Calculated properties

At the harmonic transition-state theory on optB88-vdW//rev-vdW-DF2 level, the reaction RhCl(CO)2* → RhCl(CO)* + CO* on Si-terminated MnP-type RhSi(011) (axes b < a < c) precovered with 7.6 I per nm² (in-plane cell area 1.58 nm²) (remark: the same calculation in rev-vdW-DF2 missed its lab check on clean surfaces' barriers; the layer rearranges into a higher form than its reference, and a lower one may exist; may be too fast, as any rise to the separated fragments isn't counted) shows a log10 of the forward rate constant in s⁻¹ (200 °C) of -3.6, a log10 of the forward rate constant in s⁻¹ (300 °C) of -1.1, a log10 of the forward rate constant in s⁻¹ (400 °C) of 0.7 and a log10 of the reaction probability per collision from the gas (300 °C, if the layer doesn't block it) of -6.3.

At the harmonic transition-state theory on rev-vdW-DF2 level, CH₃C(C)C(CH)CH₃(a) → CH₃C(C)C(C)CH₃(a) + H(a) on RuAl(110)-Al/Ru (remark: this method missed its lab check on barriers) shows a log10 of the forward rate constant in s⁻¹ (200 °C) of 12.3, a log10 of the forward rate constant in s⁻¹ (300 °C) of 12.5, a log10 of the forward rate constant in s⁻¹ (400 °C) of 12.7 and a log10 of the backward rate constant in s⁻¹ (300 °C, per site at unit coverages) of 8.8.

According to harmonic transition-state theory on optB88-vdW//rev-vdW-DF2, the reaction MoCp2Cl2* → Mo(cyclo[CCHCHCHCH])CpCl2* + H* on Mo(110) precovered with 24.0 B per nm² (in-plane cell area 1.75 nm²) (remark: the same calculation in rev-vdW-DF2 missed its lab check on clean surfaces' barriers; the barrier may be too high, as the path starts above the reactants' lowest state; the search may have missed a lower arrangement of the layer; may be too fast, as any rise to the separated fragments isn't counted; further bonds break past the saddle) has a log10 of the forward rate constant in s⁻¹ (200 °C) of -1.6, a log10 of the forward rate constant in s⁻¹ (300 °C) of 1.0, a log10 of the forward rate constant in s⁻¹ (400 °C) of 2.8 and a log10 of the reaction probability per collision from the gas (300 °C) of -0.1.

According to harmonic transition-state theory on optB88-vdW//rev-vdW-DF2, the reaction Mo(CH3NCH2)* → Mo* + CH3NCH2* on Si-terminated Mo3Si(110) precovered with 17.7 Si per nm² (1.35 nm² cell) (remark: the same calculation in rev-vdW-DF2 missed its lab check on clean surfaces' barriers; the surface itself rearranges; the barrier may be too high, as the path starts above the reactants' lowest state; the search may have missed a lower arrangement of the layer; only an estimate, as no saddle converged) has a log10 of the forward rate constant in s⁻¹ (200 °C) of -3.2, a log10 of the forward rate constant in s⁻¹ (300 °C) of -0.2 and a log10 of the forward rate constant in s⁻¹ (400 °C) of 1.9.

At the harmonic transition-state theory on r²SCAN+rVV10//rev-vdW-DF2 level, NH₂NH(a) → NH₂(a) + NH(a) on the nickel (111) surface (remark: the same calculation in rev-vdW-DF2 missed its lab check on barriers) shows a log10 of the forward rate constant in s⁻¹ (200 °C) of 6.1, a log10 of the forward rate constant in s⁻¹ (300 °C) of 7.4, a log10 of the forward rate constant in s⁻¹ (400 °C) of 8.4 and a log10 of the backward rate constant in s⁻¹ (300 °C, per site at unit coverages) of -4.7.

According to harmonic transition-state theory on optB88-vdW//rev-vdW-DF2, the reaction Ru(dmpd)2* → Ru(CH3C(CH)CHC(CH2)CH3)(dmpd)* + H* on Ru(10-15) precovered with 5.9 O per nm² (1.69 nm² cell, dmpd: 2,4-dimethylpentadienyl) (remark: the same calculation in rev-vdW-DF2 missed its lab check on clean surfaces' barriers; the layer rearranges into a higher form than its reference, and a lower one may exist; the search may have missed a lower arrangement of the layer; may be too fast, as any rise to the separated fragments isn't counted) has a log10 of the forward rate constant in s⁻¹ (200 °C) of 8.5, a log10 of the forward rate constant in s⁻¹ (300 °C) of 9.4, a log10 of the forward rate constant in s⁻¹ (400 °C) of 9.9 and a log10 of the reaction probability per collision from the gas (300 °C, if the layer doesn't block it) of 0.0.

According to harmonic transition-state theory on r²SCAN+rVV10//rev-vdW-DF2, Si₂H₆* + Br* → SiH₃SiH₂* + HBr* on TaSi₂(101̄2) (Si termination, precovered with 7.9 Br per nm²) (in-plane cell area 1.53 nm²) (remark: the same calculation in rev-vdW-DF2 missed its lab check on clean surfaces' barriers; the surface itself rearranges; it may split as it lands; the layer rearranges into a higher form than its reference, and a lower one may exist; an adsorbed state may be short-lived; the layer has a lower arrangement that the search missed; the barrier may be too high, as the path starts above the reactants' lowest state; may include a further rebuilding of the surface) has a log10 of the forward rate constant in s⁻¹ (200 °C, per site at unit coverages) of -8.9, a log10 of the forward rate constant in s⁻¹ (300 °C, per site at unit coverages) of -5.5 and a log10 of the forward rate constant in s⁻¹ (400 °C, per site at unit coverages) of -3.0.

According to harmonic transition-state theory on rev-vdW-DF2, the decomposition of surface-bound CH₃CH₂CH₂ to surface-bound CH₃CH₂CH and hydrogen adatom on Rh(100) (remark: this method missed its lab check on barriers) has a log10 of the forward rate constant in s⁻¹ (200 °C) of 11.1, a log10 of the forward rate constant in s⁻¹ (300 °C) of 11.5, a log10 of the forward rate constant in s⁻¹ (400 °C) of 11.8 and a log10 of the backward rate constant in s⁻¹ (300 °C, per site at unit coverages) of 7.3.

According to harmonic transition-state theory on rev-vdW-DF2, SiCl(CH₃)₃(a) → SiCl(CH₃)₂(a) + CH₃(a) on the copper (111) surface (remark: this method missed its lab check on barriers; a lower path, on which other bonds change too, may exist; only an estimate, as no saddle converged) has a log10 of the forward rate constant in s⁻¹ (200 °C) of -3.8, a log10 of the forward rate constant in s⁻¹ (300 °C) of -1.2, a log10 of the forward rate constant in s⁻¹ (400 °C) of 0.7, a log10 of the backward rate constant in s⁻¹ (300 °C, per site at unit coverages) of 3.6 and a log10 of the reaction probability per collision from the gas (300 °C) of -13.3.

According to harmonic transition-state theory on RPBE//rev-vdW-DF2, the dissociation of adsorbed N₂H₄ into adsorbed NH₂NH and H on the Ir(211) surface precovered with 1.6 MeCp ligands per nm² (in-plane cell area 1.82 nm²) has a log10 of the forward rate constant in s⁻¹ (200 °C) of 8.1, a log10 of the forward rate constant in s⁻¹ (300 °C) of 9.0, a log10 of the forward rate constant in s⁻¹ (400 °C) of 9.6 and a log10 of the backward rate constant in s⁻¹ (300 °C, per site at unit coverages) of 2.0.

At the harmonic transition-state theory on r²SCAN+rVV10//rev-vdW-DF2 level, Hf(NH₂)Br₃* → HfBr₃* + NH₂* on Hf/N-terminated HfN(100) (remark: the same calculation in rev-vdW-DF2 missed its lab check on barriers) shows a log10 of the forward rate constant in s⁻¹ (200 °C) of -3.6, a log10 of the forward rate constant in s⁻¹ (300 °C) of -0.7, a log10 of the forward rate constant in s⁻¹ (400 °C) of 1.3 and a log10 of the backward rate constant in s⁻¹ (300 °C, per site at unit coverages) of 10.1.

According to harmonic transition-state theory on rev-vdW-DF2, the reaction SiCl4* → SiCl3* + Cl* on Si-terminated CoSi2(111) precovered with 2.7 Me-amd per nm² (1.49 nm² cell, Me-amd: N,N'-dimethylacetamidinate) (remark: this method missed its lab check on clean surfaces' barriers; the layer has a lower arrangement that the search missed; the barrier may be too low, as DFT didn't follow the whole path; may be too fast, as any rise to the separated fragments isn't counted) has a log10 of the forward rate constant in s⁻¹ (200 °C) of 6.7, a log10 of the forward rate constant in s⁻¹ (300 °C) of 7.9, a log10 of the forward rate constant in s⁻¹ (400 °C) of 8.8 and a log10 of the reaction probability per collision from the gas (300 °C, if the layer doesn't block it) of -1.3.

At the harmonic transition-state theory on RPBE//rev-vdW-DF2 level, the reaction Al(acac)(CH3)* → Al(acac)* + CH3* on Al-terminated NiAl(100) (acac: acetylacetonate) shows a log10 of the forward rate constant in s⁻¹ (200 °C) of 0.6, a log10 of the forward rate constant in s⁻¹ (300 °C) of 2.8, a log10 of the forward rate constant in s⁻¹ (400 °C) of 4.3 and a log10 of the backward rate constant in s⁻¹ (300 °C, per site at unit coverages) of 6.9.

At the harmonic transition-state theory on r²SCAN+rVV10//rev-vdW-DF2 level, the ZrHCl₃* → ZrCl₃* + H* step on Al-terminated D0₂₃-ZrAl₃(110) (remark: the same calculation in rev-vdW-DF2 missed its lab check on barriers) shows a log10 of the forward rate constant in s⁻¹ (200 °C) of 5.7, a log10 of the forward rate constant in s⁻¹ (300 °C) of 7.1, a log10 of the forward rate constant in s⁻¹ (400 °C) of 8.1 and a log10 of the backward rate constant in s⁻¹ (300 °C, per site at unit coverages) of 11.6.

According to harmonic transition-state theory on r²SCAN+rVV10//rev-vdW-DF2, the reaction SiClN(CH3)2* → SiN(CH3)2* + Cl* on Sc/Si-terminated ScSi(010) (axes c < a < b) (remark: the same calculation in rev-vdW-DF2 missed its lab check on barriers; the saddle is mainly another motion than the bond's breaking) has a log10 of the forward rate constant in s⁻¹ (200 °C) of 11.8, a log10 of the forward rate constant in s⁻¹ (300 °C) of 11.9, a log10 of the forward rate constant in s⁻¹ (400 °C) of 11.9 and a log10 of the backward rate constant in s⁻¹ (300 °C, per site at unit coverages) of -2.5.

At the harmonic transition-state theory on r²SCAN+rVV10//rev-vdW-DF2 level, the reaction MoBr4* + SiH3* → MoBr3* + SiH3Br* on Si-terminated hexagonal MoSi2(10-11) (remark: the same calculation in rev-vdW-DF2 missed its lab check on barriers; the surface itself rearranges; the path's real top is probably higher; only an estimate, as no saddle converged; further bonds break past the saddle) shows a log10 of the forward rate constant in s⁻¹ (200 °C, per site at unit coverages) of 3.8, a log10 of the forward rate constant in s⁻¹ (300 °C, per site at unit coverages) of 5.4, a log10 of the forward rate constant in s⁻¹ (400 °C, per site at unit coverages) of 6.5 and a log10 of the backward rate constant in s⁻¹ (300 °C, per site at unit coverages) of 11.0.

According to harmonic transition-state theory on RPBE//rev-vdW-DF2, SiH₂Cl₂* ⟶ SiH₂Cl* + Cl* on a 5.1 nm⁻² F-precovered, Si-terminated IrSi(011) surface (b < a < c) (in-plane cell area 1.57 nm²) (remark: it may split as it lands; only an estimate, as no saddle converged; the reactant is unbound in this method, so this means little) has a log10 of the forward rate constant in s⁻¹ (200 °C) of 1.2, a log10 of the forward rate constant in s⁻¹ (300 °C) of 3.1 and a log10 of the forward rate constant in s⁻¹ (400 °C) of 4.5.

According to harmonic transition-state theory on RPBE//rev-vdW-DF2, the reaction Ti(NH3)CpCl* → Ti(NH2)CpCl* + H* on N/Ti-terminated TiN(100) has a log10 of the forward rate constant in s⁻¹ (200 °C) of 8.1, a log10 of the forward rate constant in s⁻¹ (300 °C) of 8.9, a log10 of the forward rate constant in s⁻¹ (400 °C) of 9.4 and a log10 of the backward rate constant in s⁻¹ (300 °C, per site at unit coverages) of 2.5.

At the harmonic transition-state theory on rev-vdW-DF2 level, the reaction RuCl* → Ru* + Cl* on Ru/Si-terminated CsCl-type RuSi(110) precovered with 14.4 Si per nm² (0.97 nm² cell) (remark: this method missed its lab check on clean surfaces' barriers; an adsorbed state may be short-lived; the surface itself rearranges) shows a log10 of the forward rate constant in s⁻¹ (200 °C) of 11.9, a log10 of the forward rate constant in s⁻¹ (300 °C) of 12.0 and a log10 of the forward rate constant in s⁻¹ (400 °C) of 12.1.

According to harmonic transition-state theory on optB88-vdW//rev-vdW-DF2, the reaction cyclo[CCHCHCHCH]* → cyclo[CCCHCHCH]* + H* on Al/Cu-terminated θ-CuAl₂(101) (remark: the same calculation in rev-vdW-DF2 missed its lab check on barriers) has a log10 of the forward rate constant in s⁻¹ (200 °C) of -0.1, a log10 of the forward rate constant in s⁻¹ (300 °C) of 2.2, a log10 of the forward rate constant in s⁻¹ (400 °C) of 3.8 and a log10 of the backward rate constant in s⁻¹ (300 °C, per site at unit coverages) of 3.9.

According to harmonic transition-state theory on RPBE//rev-vdW-DF2, the reaction Pt(CH3)3(Cp)* → Pt(cyclo[CCHCHCHCH])(CH3)3* + H* on Si-terminated PtSi(011) (axes b < a < c) precovered with 3.8 CH3 per nm² (in-plane cell area 1.58 nm²) (remark: may be too fast, as any rise to the separated fragments isn't counted; the reactant is unbound in this method, so this means little) has a log10 of the forward rate constant in s⁻¹ (200 °C) of 2.6, a log10 of the forward rate constant in s⁻¹ (300 °C) of 4.6 and a log10 of the forward rate constant in s⁻¹ (400 °C) of 6.0.

According to harmonic transition-state theory on r²SCAN+rVV10//rev-vdW-DF2, the reaction Al(CH3CH(CH2)CH3)2(acac)* → Al(CH3CH(CH2)CH3)2* + acac* on Al/Cu-terminated η2-CuAl(001) (axes b < c < a) (acac: acetylacetonate) (remark: the same calculation in rev-vdW-DF2 missed its lab check on barriers; only an estimate, as no saddle converged) has a log10 of the forward rate constant in s⁻¹ (200 °C) of -2.8, a log10 of the forward rate constant in s⁻¹ (300 °C) of 0.1, a log10 of the forward rate constant in s⁻¹ (400 °C) of 2.2, a log10 of the backward rate constant in s⁻¹ (300 °C, per site at unit coverages) of 5.2 and a log10 of the reaction probability per collision from the gas (300 °C) of 0.0.

According to harmonic transition-state theory on optB88-vdW//rev-vdW-DF2, the reaction CH3N(CH3)CHCH2* → N(CH3)2* + CH2CH* on Ni/Si-terminated NiSi(010) (axes b < a < c) (remark: the same calculation in rev-vdW-DF2 missed its lab check on barriers) has a log10 of the forward rate constant in s⁻¹ (200 °C) of 5.8, a log10 of the forward rate constant in s⁻¹ (300 °C) of 7.2, a log10 of the forward rate constant in s⁻¹ (400 °C) of 8.2, a log10 of the backward rate constant in s⁻¹ (300 °C, per site at unit coverages) of 2.4 and a log10 of the reaction probability per collision from the gas (300 °C) of 0.0.

According to harmonic transition-state theory on rev-vdW-DF2, the reaction Sc(acac)3* → Sc(CH3C(O)CHC(CH2)O)(acac)2* + H* on Al/Sc-terminated Al3Sc(111) precovered with 6.9 H per nm² (2.03 nm² cell, acac: acetylacetonate) (remark: this method missed its lab check on clean surfaces' barriers; the search may have missed a lower arrangement of the layer; may be too fast, as any rise to the separated fragments isn't counted) has a log10 of the forward rate constant in s⁻¹ (200 °C) of 2.5, a log10 of the forward rate constant in s⁻¹ (300 °C) of 4.0 and a log10 of the forward rate constant in s⁻¹ (400 °C) of 5.1.